Simulation summary

According to HSE06, IrP<sub>2</sub> (iridium diphosphide) [P2<sub>1</sub>/c] has a volume per atom of 15.0 A^3/atom.